PBEsol run on Hf1 Pt1 S2 Se2 (space group No. 6), freestanding sheet, layer number N = 1 finished: effective mass of electrons = 0.42 m_e
PBE+D3(BJ) run on In2 S1 Se1 (space group No. 12) finished: effective mass of electrons = 0.24 m_e
RPBE run on Hg1 Mg2 Te4 Zn1 (space group No. 160) finished: effective mass of electrons = 0.10 m_e
r2SCAN run on Ba2 Ge1 O6 Si1 (space group No. 4) finished: effective mass of electrons = 0.45 m_e
PBEsol run on Cd1 Mg2 S1 Se5 Zn3 (space group No. 156) finished: effective mass of electrons = 0.13 m_e
r2SCAN+D3(BJ) run on Al8 As1 P3 Sb4 (space group No. 119) finished: effective mass of electrons = 0.24 m_e
PBE run on Hf3 O8 Zr1 (space group No. 21) finished: effective mass of electrons = 0.65 m_e
r2SCAN+rVV10 run on Ag2 Bi1 Cs4 Sb1 (space group No. 38) finished: effective mass of electrons = 0.23 m_e
rev-vdW-DF2 run on In1 S1 (space group No. 194), freestanding sheet, 2 ML finished: effective mass of electrons = 0.21 m_e
PBE+D3(BJ) run on Bi1 S1 Sb1 Te2 (space group No. 160) finished: effective mass of electrons = 0.22 m_e
r2SCAN run on Cl6 La1 Y1 (space group No. 174) finished: effective mass of electrons = 2.51 m_e
AM05 run on As2 Cd1 K1 Y1 (space group No. 36) finished: effective mass of electrons = 0.34 m_e
PBE+D3 run on Cd2 Se3 Te1 Zn2 (space group No. 8) finished: effective mass of electrons = 0.07 m_e
PBE run on Lu1 Ni3 Sb3 Y2 (space group No. 156) (remark: doubtful: the gap is so narrow that the bands may be inverted) finished: effective mass of electrons = 0.75 m_e
r2SCAN+D4 run on H4 Li1 Na3 (space group No. 221) finished: effective mass of electrons = 0.62 m_e
PBEsol run on Ga1 In1 O3 (space group No. 161) finished: effective mass of electrons = 0.16 m_e
WC run on Li8 S3 Se1 (space group No. 221) finished: effective mass of electrons = 0.36 m_e
r2SCAN+rVV10 run on α-MoO3 (space group Pnma), sheet, 1 layer finished: effective mass of electrons = 0.64 m_e
PBE run on Cd1 Mg3 O5 Zn1 (space group No. 8) finished: effective mass of electrons = 0.28 m_e
PBEsol run on Al1 Cu2 In1 O4 (space group No. 164) finished: effective mass of electrons = 0.54 m_e
r2SCAN+rVV10 run on WSSe (space group Imm2) (remark: doubtful) finished: effective mass of electrons = 0.46 m_e
PBEsol run on S2 Sn1 (space group No. 43) finished: effective mass of electrons = 0.29 m_e
TPSS run on Al2AsSb (space group R3m) finished: effective mass of electrons = 0.11 m_e
r2SCAN run on Ge2 Se1 Sn2 Te3 (space group No. 8) (remark: doubtful) finished: effective mass of electrons = 0.24 m_e
r2SCAN run on CsRbPdBr5Cl (space group Imm2) (remark: doubtful) finished: effective mass of electrons = 0.59 m_e
mBJ run on Al1 As2 Ga2 In1 Sb2 (space group No. 6) finished: effective mass of electrons = 0.12 m_e
PBEsol run on Ga3 In1 N4 (space group No. 8) finished: effective mass of electrons = 0.12 m_e
AM05 run on C4 Si3 Ti1 (space group No. 156) finished: effective mass of electrons = 1.02 m_e
PBE+D3 run on Bi1 Sb1 Te3 (space group No. 10), freestanding sheet, 2 ML finished: effective mass of electrons = 0.09 m_e
PBEsol run on Ga1 O3 Y1 (space group No. 161) finished: effective mass of electrons = 0.43 m_e
PBE+D3 run on Ga1 In1 S1 Se1 (space group No. 160), freestanding sheet, layer number N = 1 finished: effective mass of electrons = 0.17 m_e
PBEsol run on N2 Nb1 Ta1 (space group No. 7) (remark: doubtful) finished: effective mass of electrons = 0.50 m_e